Computed values

When the Nb1 S2 Sb1 (0001) surface in R-3m (slab: large) is calculated with BEEF-vdW, on RPBE's structures, the adsorption energy of COOH by BEEF-vdW is -0.09 eV, the adsorption energy of HCOO by BEEF-vdW is 0.92 eV and the adsorption energy of COOH less that of HCOO by BEEF-vdW is -1.01 eV.
We ran r2SCAN meta-GGA on the Ba2 Bi1 O1 (100) surface in I4/mcm (remark: on (100), with the saddle 0.32 eV below the gas) and found that its barrier to splitting gaseous NH3 in r2SCAN is 0.00 eV.
When Pb2BeSi2O7 in P-421m is calculated with r2SCAN meta-GGA, the electronic permittivity is 3.83, the lowest optical vibration at Γ is 39 cm⁻¹ and the highest vibration at Γ, with the longitudinal shift is 1055 cm⁻¹.
When Al2 Au2 In1 Sn1 in P-4m2 is calculated with BEEF-vdW, the net magnetic moment is 0.00 μB per atom.
We ran r2SCAN+rVV10 on Cl1 S1 Sb1 in R3m and found that its volume is 26.7 Å³ per atom.
We ran r2SCAN+rVV10 on Bi4TeSe4S in R-3m and found that its net magnetic moment is 0.00 μB per atom.
When KThIr3Ge3 in P4/nmm is calculated with r2SCAN+rVV10, the bulk modulus is 49 GPa.
When Be4 Po1 Te3 in I-42m is calculated with HSE06 hybrid DFT, the calculated band gap is 2.32 eV.
We ran r2SCAN with the RPA's correction on Cu2 Ni1 Ti1 in I4/mmm and found that its mean energy of a set of vacancies with the RPA's correction is 1.34 eV.
When Co3 Cs8 Mn1 N14 Re2 W2 in P1 is calculated with r2SCAN meta-GGA, the largest atomic moment is 3.42 μB, the magnetisation is 0.00 T and the lead of parallel spins over the best other order is -94 meV per magnetic atom.
We ran r2SCAN+rVV10 on Bi2 Na6 O1 in C2/c and found that its density is 4.29 g/cm³, its energy above competing phases is 38 meV/atom and its cohesive energy is 2.38 eV/atom.
We ran r2SCAN meta-GGA on Co1 Os1 P1 in Pnma and found that its largest atomic moment is 1.04 μB, its magnetisation is 0.52 T, its size of the spin polarisation at Fermi level is 44 % and its lead of parallel spins over the best other order is 65 meV per magnetic atom.
When the Na1 Pd6 Zr1 (201) surface in P4/mmm is calculated with r2SCAN meta-GGA, the surface energy is 1.34 J/m².
We ran r2SCAN meta-GGA on Ta in Pnma and found that its energy above competing phases is 45 meV/atom and its states at Fermi level is 1.18 per eV per atom.
We ran r2SCAN0 on Ba24 Hg1 O36 Zr5 in P-3 and found that its largest atomic moment is 0.34 μB and its magnetisation is 0.02 T.
We ran r2SCAN meta-GGA on Mo20FeSi42 in Immm and found that its formation energy is -0.44 eV per atom.
When Mg31PoTe24S8 in Cm is calculated with HSEsol, the density is 3.67 g/cm³ and the energy above competing phases is 69 meV/atom.
When the O4 Sn1 Sr2 (001) surface in Pbam is calculated with r2SCAN meta-GGA, the surface energy is 0.99 J/m².
We ran r2SCAN meta-GGA on W4Si8N16F in P63/mmc and found that its density is 6.50 g/cm³, its energy above competing phases is 67 meV/atom, its cohesive energy is 6.17 eV/atom and its states at Fermi level is 0.10 per eV per atom.
When Ba3 Se4 Si1 Te1 in I4/mcm is calculated with DD-r2SCANH with spin-orbit coupling, the excess of the least direct gap over the band gap by DD-r2SCANH is 0.00 eV.
When Pd18P23S13 in P1 is calculated with r2SCAN meta-GGA, the formation energy is -0.46 eV per atom.
When Ag8 Cd1 Ga6 Mg16 Pb1 S32 in P222 is calculated with r2SCANh, the formation energy is -1.13 eV per atom.
We ran optB86b-vdW on F48 Ge1 S7 Sn32 in R3 and found that its net magnetic moment is 0.00 μB per atom.
When Ga3 Ge2 Ni1 Y6 in P2_1/m is calculated with r2SCAN meta-GGA (remark: the magnetic order is undecided), the largest atomic moment is 0.10 μB, the magnetisation is 0.06 T and the size of the spin polarisation at Fermi level is 27 %.
When CdZnS2 in Pmn21 is calculated with r2SCAN+rVV10, the volume is 22.0 Å³ per atom.
We ran r2SCAN meta-GGA on Co3 Fe1 Mn2 Si2 in R3m and found that its largest atomic moment is 3.09 μB, its magnetisation is 1.19 T, its size of the spin polarisation at Fermi level is 100 % and its lead of parallel spins over the best other order is -75 meV per magnetic atom.
We ran r2SCAN meta-GGA on B144 O23 Ru1 in P3m1 and found that its density is 2.73 g/cm³, its energy above competing phases is 26 meV/atom and its cohesive energy is 6.40 eV/atom.
When the neutral Ag vacancy in Ag1 Ba1 Ge1 K1 Te4 in I222 (Ag-rich) is calculated with r2SCAN+rVV10, the formation energy is 0.72 eV.
We ran the RPA on parting layers (on PBEsol's orbitals, with r2SCAN+rVV10's spacing and relaxation) on Cl1 N1 Si1 in Pca2_1 and found that its exfoliation energy by the RPA is 8.6 meV/Å².
We ran PET-MAD, on structures that it relaxed and DFT didn't on the (110) surface of W2NiPt3 in Pmmn (remark: on (110), O next to Ni and W, H to Pt) and found that its energy of H2O's fragments side by side by a learned potential, which relaxed the structures is -1.37 eV.
We ran r2SCAN+rVV10 on O2 Se1 in Pna2_1 and found that its net magnetic moment is 0.00 μB per atom.
When Al4 Co2 Fe1 in I4/mmm is calculated with r2SCAN meta-GGA, the net magnetic moment is 0.03 μB per atom.